DFT results

Compound & System & Method & Remark & Gallium-71 quadrupolar coupling C_Q [MHz] \\
\hline
amorphous InGaZnO4 of low density (5.53 g/cm³) & Ga atom (bonded to 4 O; 3.55 Å from the defect) at an O vacancy (charge 0; the missing O was bonded to 2 In and 2 Zn; nearest metals In at 1.6 Å, In at 1.9 Å, Zn at 2.4 Å, Zn at 3.1 Å and Ga at 3.6 Å) & LAK on r2SCAN geometries & such values missed their lab check; a learned potential made the glass & -17.7 \\